{"formula": "aqueous cleavage of the Si-Si bond of Si(NH2)3-SiH3 (a cluster model of silicon-rich nitride) by F⁻", "case": "3 additional explicit water molecules, 1 M etchant, associative mechanism", "xc": "LC-ωPBE-D3(BJ)/SMD//B3LYP-D4", "remark": "this method missed its lab check; the change with temperature is unreliable", "log10 of the Eyring rate per bond in s⁻¹ (80 °C, 1 mol/L of etchant)": 0.0}
{"formula": "oxidation by aqueous H2O2 plus NH3 of the Si-Si back bond of SiF2-Si on an edge of an H-capped Si10 cluster ((100) model)", "case": "stepwise oxidation mechanism, with 3 additional explicit waters, etchant as a preformed complex at 1 M", "xc": "r2SCAN-D4/SMD//B3LYP-D4", "remark": "this method missed its lab check; the change with temperature is unreliable", "log10 of the Eyring rate per bond in s⁻¹ (80 °C, 1 mol/L of preassociated etchant)": 6.6}
{"formula": "Si–Ge bond cleavage in SiF3-Ge(SiH3)3 (a cluster model of SiGe) by HF2⁻ in aqueous solution", "case": "3 additional explicit water molecules, 1 M etchant, associative mechanism", "xc": "PBE0-D3(BJ)/SMD//B3LYP-D4", "remark": "this method missed its lab check; the change with temperature is unreliable; the vibrations don't confirm a saddle; ωB97M-V's barriers for Ge and SiGe are far above those from measured etch rates", "log10 of the Eyring rate per bond in s⁻¹ (80 °C, 1 mol/L of etchant)": 7.0}
{"formula": "the aqueous cleavage of the Al-N bond of Al(OH)2(H2O)-NHAl(OH)2(H2O) (a cluster model of AlN) by NH3", "case": "3 further explicit waters, etchant at 1 mol/L, a path on which the metal first binds the new group", "xc": "ωB97M-V/C-PCM//B3LYP-D4", "remark": "this method missed its lab check; the change with temperature is unreliable; the metal has fewer neighbors than in many solids, so may react far more easily than its film; the metal may hold too few waters; ωB97M-V's barriers on metals are below measured ones; forms with a further bridge, which can be much lower, were left out", "log10 of the Eyring rate per bond in s⁻¹ (80 °C, 1 mol/L of etchant)": 4.8}
{"formula": "Ti(OH)3-NHTi(OH)3 + OH⁻ reaction in water (Ti–N cleavage, cluster model of an oxidized Ti nitride surface)", "case": "hydrolysis reaction, 3 additional explicit waters, etchant concentration 1 mol/L", "xc": "LC-ωPBE-D3(BJ)/SMD//B3LYP-D4", "remark": "this method missed its lab check; the change with temperature is unreliable; the metal has fewer neighbors than in many solids, so may react far more easily than its film; the metal may hold too few waters; ωB97M-V's barriers on metals are below measured ones; forms with a further bridge, which can be much lower, were left out", "log10 of the Eyring rate per bond in s⁻¹ (80 °C, 1 mol/L of etchant)": 9.9}
{"formula": "Zn-O bond cleavage in Zn(OH)(H2O)2-OGa(OH)2(H2O) (a cluster model for In, Ga, Zn or Sn oxides such as IGZO or ITO) by HF2⁻ in aqueous solution", "case": "3 additional explicit H₂O, etchant at 1 mol L⁻¹, path starting with binding of the new group at the metal center", "xc": "LC-ωPBE-D3(BJ)/SMD//B3LYP-D4", "remark": "this method missed its lab check; the change with temperature is unreliable; another path, with a much lower barrier, may be taken instead; rough, as its top isn't a saddle; the metal has fewer neighbors than in many solids, so may react far more easily than its film; the metal may hold too few waters; ωB97M-V's barriers on metals are below measured ones; forms with a further bridge, which can be much lower, were left out", "log10 of the Eyring rate per bond in s⁻¹ (80 °C, 1 mol/L of etchant)": 9.3}
{"formula": "Si–C scission (cluster: Si(OH)3-CH3, model for: low-k OSG, etchant: aq. HF2⁻)", "case": "6 additional explicit water molecules, 1 M etchant, associative mechanism", "xc": "r2SCAN-D4/SMD//B3LYP-D4", "remark": "this method missed its lab check; the change with temperature is unreliable", "log10 of the Eyring rate per bond in s⁻¹ (80 °C, 1 mol/L of etchant)": -9.2}
{"formula": "the aqueous cleavage of the Si-N bond of Si(NH2)3-NH2 (a cluster model of silicon nitride) by water", "case": "2 further explicit waters, in pure water, associative path", "xc": "DLPNO-CCSD(T)/CBS//B3LYP-D4 plus ωB97M-V/SMD solvation", "remark": "this method missed its lab check; the change with temperature is unreliable; ωB97M-V's Si-N barriers are far below those from measured etch rates", "log10 of the Eyring rate per bond in s⁻¹ (80 °C, in pure water)": -1.7, "log10 of the Eyring rate per bond in s⁻¹ (160 °C, in pure water)": -0.5}